Computed values

When AlN2Y [R-3m] is calculated with PET-OMAD-S (machine-learned potential), the lowest Γ-point phonon frequency excluding acoustic modes (imaginary reported as negative) is 160.4 cm-1.
When CsCl-type RuSi [Pm-3m] (+3% biaxial strain in the (110) plane, other dimensions held) is calculated with PET-MAD-S 1.6 (machine-learned potential), the strain energy Es is 33.98 meV/atom and the mean in-plane stress σ∥ (positive = tensile) is 13.63 GPa.
When Al6N5P [P3m1] (+1% (0001) biaxial strain) is calculated with PET-MAD-S 1.6 (machine-learned potential), the volume is 11.8 Å^3/atom.
When full-Heusler MnRu2Si is calculated with GGA-PBE, the N(E) within ~0.2 eV of EF is 0.594 states/eV per atom, the mean carrier speed at the Fermi energy is 2.935 10⁵ m/s, the near-EF spin polarization is 95.23 % and the highest spin magnetic moment among all atomic sites is 2.891 Bohr magnetons.
We ran PBEsol+D3 on HgLaTe2 [R-3m] and found that its N(E) within ~0.2 eV of EF is 0.665 states/eV per atom and its mean carrier speed at the Fermi energy is 3.325 10⁵ m/s.
When AsNb2P [Imm2] ([100] axis strained uniaxially by -0.5%) is calculated with GGA-PBE, the volume is 16.8 Å^3/atom.
We ran MACE-MPA-0 (machine-learned potential) on GeSi5 [C2/m] (-4.5% uniaxial strain along [010]) and found that its strain energy Es is 17.66 meV/atom and its σ (uniaxial, tension positive) is -5.828 GPa.
We ran PET-MAD-S 1.6 (machine-learned potential) on Co9NbTa2 [P-3m1] (+1% (10-10) biaxial strain) and found that its volume is 11.8 Å^3/atom.